DFT results

Within LDA, cubic potassium yttrium tin oxide KYSn$_{2}$O$_{6}$ [Fm-3m] (remark: doubtful: it includes the strain energy of another functional's geometry) is found to have an E − E(Amm2) of 181.8 meV per atom.
Within PET-OMAD-S (machine-learned potential), In4AsPSb2 [Pm] (+1% uniaxial strain along [100]) is found to have a cell volume per atom of 30.5 Å³/atom.
Within PET-MAD-S 1.6 (machine-learned potential), tetragonal sodium strontium lead sulfide Na$_{2}$SrPbS$_{4}$ [I-42m] is found to have a G$_{VRH}$ of 10.97 GPa, a polycrystalline Young's modulus (Hill) of 29.37 GPa, a C$_{11}$ of 63.21 GPa, a C$_{12}$ of 11.13 GPa, a C$_{13}$ of 19.07 GPa and a C$_{33}$ of 48.32 GPa.
Within rev-vdW-DF2, trigonal Ge2 In1 Sb1 Te5 [P-3m1] ((0001) in-plane biaxial strain of +2.4%) is found to have a strain perpendicular to the (0001) plane of -2.603 %.
Within WC, alpha-quartz silica (under uniaxial strain of +3% in the [1-100] direction) is found to have a calculated E$_{gap}$ of 5.74 eV. Experiment gives unstrained SiO2 (quartz, P3121) a band gap of 9.0 eV (approximate).
Within PBEsol, tetragonal Ti$_{2}$Ta$_{2}$NbIr$_{5}$ intermetallic [P4/mmm] is found to have a DOS within ~0.2 eV of E$_{F}$ of 0.780 states/eV per atom.
Within PET-OMat-S (machine-learned potential), GaBSb2 [P3m1] is found to have a cell volume per atom of 23.8 Å³/atom.
Nb2CN [P-3m1] (+1% biaxial strain in the (0001) plane) was studied in PET-OMat-S (machine-learned potential), where its cell volume per atom equals 11.3 Å³/atom.